Simulation summary

Q: What does DFT (r2SCAN) give for inverse spinel Zn2SnO4 (Imma) (at 300 K)?
A: The κ_L,a is 12 W m⁻¹ K⁻¹, the b-axis lattice thermal conductivity is 15 W m⁻¹ K⁻¹ and the κ_lat (c axis) is 11 W m⁻¹ K⁻¹.